## ferroelectric LiNbO3, Na-for-Nb substitution
DD-RSH-CAM results
remark: this charge state isn't settled
shortest Na–O separation, defect charge +4: 2.13 Å
off-center distance of the Na dopant, charge state +4: 1.17 Å
shortest Na–O separation, defect charge +3: 2.09 Å
off-center distance of the Na dopant, charge state +3: 0.78 Å
shortest Na–O separation, defect charge +1: 2.06 Å
off-center distance of the Na dopant, charge state +1: 0.62 Å

## association equilibrium [TiOF4]²⁻ + HF ⇄ [TiF5(OH)]²⁻ in aqueous medium
ωB97M-V/SMD//B3LYP-D4 with no outer waters results
remark: not checked against measurements, and ωB97M-V/SMD's mean absolute error on binding constants is 8.1 log units
log_10 K (25 °C): 9.1
standard Gibbs energy of reaction (Δ_rG°) at 25 °C: -51.7 kJ/mol

## neutral Pd atom interacting with a neutral Bi atom in vacuum, lowest electronic state found, head-on collision, by centre-of-mass energy
scalar-relativistic Hartree-Fock results
remark: not checked against measurements; lacks spin-orbit coupling, which matters here
r_min(E = 1 eV): 2.223 Å
r_min(E = 3 eV): 2.045 Å
r_min(E = 10 eV): 1.803 Å
r_min(E = 30 eV): 1.560 Å
r_min(E = 100 eV): 1.283 Å

## initially clean Si(100)-p(2×2) (asymmetric dimers) with 1.7 Cl/nm² added, recoil ejection of SiCl from the surface, kick along the outward normal to the group SiCl as a whole, which has 3 Si-Si bonds to the surface and whose Si lies 1.93 Å below the highest atom, 1.18 nm² cell at 0 K, one trajectory after a recoil of 9.227 eV
r2SCAN molecular dynamics results
sphere-integrated magnetic moment on the SiCl fragment after 122.9 fs: 0.24 μ_B
sphere-integrated magnetic moment on the SiCl fragment after 157.04 fs: 0.29 μ_B

## Rh(C2H4)2Cp adsorbed on Al/Rh-terminated RhAl(110)
optB88-vdW//rev-vdW-DF2 results
remark: the same calculation in rev-vdW-DF2 missed its lab check
formation energy (against Rh(C2H4)2Cp(g)): -0.84 eV
formation energy relative to Rh(s), CH4(g) and H2(g): 9.52 eV

## hafnon (HfSiO4), H interstitial defect complexed with a N-for-O substitution, charge 0, atom: O with 1 Si at 1.63 Å and 2 Hf at 2.14 to 2.29 Å, 2.1 Å from the defect
HSE06 ΔSCF on r2SCAN geometries results
remark: such values missed their lab check
O 1s BE shift vs. pristine crystal: 0.09 eV

## bare WC(0001), ending in W, etch step Cl2(g) → 2 Cl (each on 3 W) (Cl2 breaking its Cl-Cl bond), 0.88 nm² cell
rev-vdW-DF2//r2SCAN+rVV10 results
remark: not checked against measurements
E(product) − E(separated reactants): -5.78 eV

## electron-impact production of Br⁺ from gaseous MgBr with neutral Mg and 2 free electrons in the final state
CCSD(T)//ωB97X-D3(BJ) results
remark: not checked against measurements
thermodynamic energy threshold E_thr at 0 K: 14.26 eV